Calculated properties

With RPBE, we obtain for pseudomorphic Fe on Cu(110) (remark: the same calculation in r2SCAN+rVV10 missed its lab check on wetting) a ΔE per atom for adding monolayer 1 from unstrained bulk metal (< 0 for wetting) of 0.81 eV, a formation energy per atom of monolayer 2 relative to the unstrained bulk metal of -0.04 eV, a formation energy per atom of monolayer 3 relative to the unstrained bulk metal of 0.09 eV, a γ(1 ML/substrate) − γ(bare substrate), with μ_metal = E_bulk of 1.37 J m⁻², an Eb per atom at 1 ML vs. free atoms (positive = bound) of 3.45 eV and an energy change per atom on swapping the first monolayer with the substrate's outermost layer of -0.30 eV.
Calculations on pseudomorphic Zn on Fe(100) with r²SCAN+rVV10 (remark: this method missed its lab check on wetting) yield a ΔE per atom for adding monolayer 1 from unstrained bulk metal (< 0 for wetting) of -0.55 eV, a formation energy per atom of monolayer 2 relative to the unstrained bulk metal of 0.02 eV, a formation energy per atom of monolayer 3 relative to the unstrained bulk metal of 0.07 eV, a γ(1 ML/substrate) − γ(bare substrate), with μ_metal = E_bulk of -1.08 J m⁻², an Eb per atom at 1 ML vs. free atoms (positive = bound) of 2.23 eV and an energy change per atom on swapping the first monolayer with the substrate's outermost layer of 0.92 eV.
Calculations on a pseudomorphic Al overlayer on V(100) with RPBE (remark: the same calculation in r2SCAN+rVV10 missed its lab check on wetting; the slab's magnetism may be an artefact) yield a ΔE per atom for adding monolayer 1 from unstrained bulk metal (< 0 for wetting) of -1.01 eV, a formation energy per atom of monolayer 2 relative to the unstrained bulk metal of 0.13 eV, a formation energy per atom of monolayer 3 relative to the unstrained bulk metal of 0.01 eV, a γ(1 ML/substrate) − γ(bare substrate), with μ_metal = E_bulk of -1.77 J m⁻², an Eb per atom at 1 ML vs. free atoms (positive = bound) of 4.17 eV and an energy change per atom on swapping the first monolayer with the substrate's outermost layer of 0.96 eV.
Calculations on a pseudomorphic Au overlayer on Pd(111) with rev-vdW-DF2 (remark: the same calculation in r2SCAN+rVV10 missed its lab check on wetting) yield a ΔE per atom for adding monolayer 1 from unstrained bulk metal (< 0 for wetting) of -0.33 eV, a formation energy per atom of monolayer 2 relative to the unstrained bulk metal of -0.01 eV, a formation energy per atom of monolayer 3 relative to the unstrained bulk metal of 0.07 eV, a γ(1 ML/substrate) − γ(bare substrate), with μ_metal = E_bulk of -0.80 J m⁻², an Eb per atom at 1 ML vs. free atoms (positive = bound) of 3.70 eV and an energy change per atom on swapping the first monolayer with the substrate's outermost layer of 0.25 eV.
With rev-vdW-DF2, we obtain for a pseudomorphic Zr overlayer on V(100) (remark: the same calculation in r2SCAN+rVV10 missed its lab check on wetting) a ΔE per atom for adding monolayer 1 from unstrained bulk metal (< 0 for wetting) of -0.42 eV, a formation energy per atom of monolayer 2 relative to the unstrained bulk metal of 0.29 eV, a formation energy per atom of monolayer 3 relative to the unstrained bulk metal of -0.12 eV, a γ(1 ML/substrate) − γ(bare substrate), with μ_metal = E_bulk of -0.75 J m⁻², an Eb per atom at 1 ML vs. free atoms (positive = bound) of 6.77 eV and an energy change per atom on swapping the first monolayer with the substrate's outermost layer of 1.27 eV.
With PBEsol, we obtain for a pseudomorphic Co overlayer on Cu(111) (remark: the same calculation in r2SCAN+rVV10 missed its lab check on wetting) a ΔE per atom for adding monolayer 1 from unstrained bulk metal (< 0 for wetting) of 0.56 eV, a formation energy per atom of monolayer 2 relative to the unstrained bulk metal of -0.15 eV, a formation energy per atom of monolayer 3 relative to the unstrained bulk metal of 0.13 eV, a γ(1 ML/substrate) − γ(bare substrate), with μ_metal = E_bulk of 1.64 J m⁻², an Eb per atom at 1 ML vs. free atoms (positive = bound) of 5.26 eV and an energy change per atom on swapping the first monolayer with the substrate's outermost layer of -0.20 eV.
With RPBE, we obtain for pseudomorphic W on Rh(100) (remark: the same calculation in r2SCAN+rVV10 missed its lab check on wetting) a ΔE per atom for adding monolayer 1 from unstrained bulk metal (< 0 for wetting) of 0.60 eV, a formation energy per atom of monolayer 2 relative to the unstrained bulk metal of 0.05 eV, a formation energy per atom of monolayer 3 relative to the unstrained bulk metal of 0.47 eV, a γ(1 ML/substrate) − γ(bare substrate), with μ_metal = E_bulk of 1.30 J m⁻², an Eb per atom at 1 ML vs. free atoms (positive = bound) of 7.05 eV and an energy change per atom on swapping the first monolayer with the substrate's outermost layer of -1.27 eV.
With r²SCAN+rVV10, we obtain for a pseudomorphic Rh overlayer on V(100) (remark: this method missed its lab check on wetting; the slab's magnetism may be an artefact) a ΔE per atom for adding monolayer 1 from unstrained bulk metal (< 0 for wetting) of -1.24 eV, a formation energy per atom of monolayer 2 relative to the unstrained bulk metal of 0.82 eV, a formation energy per atom of monolayer 3 relative to the unstrained bulk metal of 0.04 eV, a γ(1 ML/substrate) − γ(bare substrate), with μ_metal = E_bulk of -2.24 J m⁻², an Eb per atom at 1 ML vs. free atoms (positive = bound) of 7.03 eV and an energy change per atom on swapping the first monolayer with the substrate's outermost layer of 0.23 eV.
With r²SCAN+rVV10, we obtain for a pseudomorphic W overlayer on Mo(110) (remark: this method missed its lab check on wetting) a ΔE per atom for adding monolayer 1 from unstrained bulk metal (< 0 for wetting) of 0.19 eV, a formation energy per atom of monolayer 2 relative to the unstrained bulk metal of 0.03 eV, a formation energy per atom of monolayer 3 relative to the unstrained bulk metal of 0.02 eV, a γ(1 ML/substrate) − γ(bare substrate), with μ_metal = E_bulk of 0.44 J m⁻², an Eb per atom at 1 ML vs. free atoms (positive = bound) of 8.16 eV and an energy change per atom on swapping the first monolayer with the substrate's outermost layer of -0.18 eV.
Calculations on a pseudomorphic Mo overlayer on Ta(110) with PBEsol (remark: the same calculation in r2SCAN+rVV10 missed its lab check on wetting) yield a ΔE per atom for adding monolayer 1 from unstrained bulk metal (< 0 for wetting) of 0.11 eV, a formation energy per atom of monolayer 2 relative to the unstrained bulk metal of 0.07 eV, a formation energy per atom of monolayer 3 relative to the unstrained bulk metal of 0.08 eV, a γ(1 ML/substrate) − γ(bare substrate), with μ_metal = E_bulk of 0.23 J m⁻², an Eb per atom at 1 ML vs. free atoms (positive = bound) of 7.01 eV and an energy change per atom on swapping the first monolayer with the substrate's outermost layer of -0.21 eV.
With r²SCAN+rVV10, we obtain for pseudomorphic Cu on Pt(100) (remark: this method missed its lab check on wetting) a ΔE per atom for adding monolayer 1 from unstrained bulk metal (< 0 for wetting) of -0.38 eV, a γ(1 ML/substrate) − γ(bare substrate), with μ_metal = E_bulk of -0.80 J m⁻², an Eb per atom at 1 ML vs. free atoms (positive = bound) of 4.52 eV and an energy change per atom on swapping the first monolayer with the substrate's outermost layer of 0.06 eV.
Calculations on a pseudomorphic Ir overlayer on Os(0001) with r²SCAN+rVV10 (remark: this method missed its lab check on wetting) yield a ΔE per atom for adding monolayer 1 from unstrained bulk metal (< 0 for wetting) of -0.34 eV, a formation energy per atom of monolayer 2 relative to the unstrained bulk metal of 0.06 eV, a formation energy per atom of monolayer 3 relative to the unstrained bulk metal of 0.07 eV, a γ(1 ML/substrate) − γ(bare substrate), with μ_metal = E_bulk of -0.85 J m⁻², an Eb per atom at 1 ML vs. free atoms (positive = bound) of 7.92 eV and an energy change per atom on swapping the first monolayer with the substrate's outermost layer of 0.51 eV.
Calculations on a pseudomorphic Co overlayer on Al(100) with RPBE (remark: the same calculation in r2SCAN+rVV10 missed its lab check on wetting) yield a ΔE per atom for adding monolayer 1 from unstrained bulk metal (< 0 for wetting) of 0.42 eV, a formation energy per atom of monolayer 2 relative to the unstrained bulk metal of -0.02 eV, a formation energy per atom of monolayer 3 relative to the unstrained bulk metal of 0.03 eV, a γ(1 ML/substrate) − γ(bare substrate), with μ_metal = E_bulk of 0.81 J m⁻², an Eb per atom at 1 ML vs. free atoms (positive = bound) of 3.93 eV and an energy change per atom on swapping the first monolayer with the substrate's outermost layer of -1.36 eV.
Calculations on a pseudomorphic Co film on TiN(111), with the next N layer fully replaced by O with RPBE (remark: the same calculation in r2SCAN+rVV10 missed its lab check on wetting; an idealized termination) yield a ΔE per atom for adding monolayer 1 from unstrained bulk metal (< 0 for wetting) of 1.99 eV, a formation energy per atom of monolayer 2 relative to the unstrained bulk metal of -0.09 eV, a formation energy per atom of monolayer 3 relative to the unstrained bulk metal of 0.48 eV, a γ(1 ML/substrate) − γ(bare substrate), with μ_metal = E_bulk of 4.13 J m⁻² and an Eb per atom at 1 ML vs. free atoms (positive = bound) of 2.36 eV.
With PBEsol, we obtain for pseudomorphic Mo/TiN(100) with a clean substrate surface (remark: the same calculation in r2SCAN+rVV10 missed its lab check on wetting) a ΔE per atom for adding monolayer 1 from unstrained bulk metal (< 0 for wetting) of 1.68 eV, a formation energy per atom of monolayer 2 relative to the unstrained bulk metal of -0.26 eV, a formation energy per atom of monolayer 3 relative to the unstrained bulk metal of 0.25 eV, a γ(1 ML/substrate) − γ(bare substrate), with μ_metal = E_bulk of 3.02 J m⁻² and an Eb per atom at 1 ML vs. free atoms (positive = bound) of 5.44 eV.
With RPBE, we obtain for a pseudomorphic Ni overlayer on Nb(110) (remark: the same calculation in r2SCAN+rVV10 missed its lab check on wetting) a ΔE per atom for adding monolayer 1 from unstrained bulk metal (< 0 for wetting) of -0.23 eV, a formation energy per atom of monolayer 2 relative to the unstrained bulk metal of 0.61 eV, a formation energy per atom of monolayer 3 relative to the unstrained bulk metal of 0.34 eV, a γ(1 ML/substrate) − γ(bare substrate), with μ_metal = E_bulk of -0.47 J m⁻², an Eb per atom at 1 ML vs. free atoms (positive = bound) of 4.36 eV and an energy change per atom on swapping the first monolayer with the substrate's outermost layer of 0.42 eV.